DFT results

- AlTaB₄ [P6/mmm]: r²SCAN rms Fermi velocity 8.53 10⁵ m/s
- LiAuGe [P63/mmc]: PBEsol E_form -0.39 eV per atom
- (311)-oriented RbTeO₃ surface [Fm-3m]: r²SCAN E_vac − E_VBM 5.29 eV
- Al6WO12 [R-3], temperature: 300: Boltzmann equation in PET-MAD, on a structure that the potential relaxed and DFT didn't coherence fraction κ_C/κ_L at room temperature (MLIP, BTE) 5.11 %, fraction of the scattering of heat-carrying phonons arising from four-phonon (4ph) processes at room temperature in a Boltzmann transport calculation with a machine learning interatomic potential (MLIP) 2.6 %, MLIP-BTE mean free path Λ_50 at 50% thermal conductivity accumulation at room temperature 35.7 nm, κ_L along a at room temperature (MLIP, BTE) 13.40 W m⁻¹ K⁻¹, κ_L along b at room temperature (BTE, MLIP) 13.40 W m⁻¹ K⁻¹, κ_ph ∥ c (300 K, BTE, ML potential) 12.94 W m⁻¹ K⁻¹
- GaLaN₂ [P2₁/c]: r²SCAN theoretical direct band gap 2.97 eV
- ZrTi3 [Pmmn], (102) surface: r²SCAN surface energy per unit area 1.89 J/m^2
- MoLaO₃ [Cmcm]: r2SCAN+DMFT at 600 K with no U on the anions (remark: as a metal, which may be false) DMFT optical conductivity integrated up to 0.5 eV, normalized to the band-structure value 9 %, visible light transmittance of a 10 nm metal film (DMFT) 79 %, fraction of incident solar energy absorbed by the flat metal surface in DMFT 80 %, absorption coefficient at a wavelength of 633 nm from dynamical mean-field theory 9.5 per μm, reflectivity at 633 nm (DMFT) 18 %, PM-state gap in the DMFT optical-response calculation 0.0 eV
- RuAsSe [P2₁/c]: r2SCAN+rVV10 net magnetization 0.00 μB/atom
- Be12SiB6 [Cm]: PBEsol mean atomic volume 7.8 A^3/atom
- Ge₃SiO₈ [Immm]: HSEsol net magnetization 0.00 μB/atom
- V₆Ir₅AlO₂₄ [Imm2], temperature: 300, grain: 50: Boltzmann equation in r2SCAN+U r2SCAN+U BTE mode-averaged phonon linewidth normalized by frequency at room temperature 0.85 %
- CoNi₂CsO₆ [P-31m]: r2SCAN+U+rVV10 mean atomic volume 14.0 A^3/atom
- FeSb2 [Pnnm]: r²SCAN elastic shear modulus 63 GPa, E-modulus 149 GPa
- RbLuF4 [Cmcm]: r²SCAN net magnetization 0.00 μB/atom
- (114)-oriented W₃Ta surface [Immm]: r²SCAN E_vac − E_F 4.38 eV
- (112)-oriented GaPd₂Li surface [I4/mmm]: r²SCAN E_vac − E_F 4.08 eV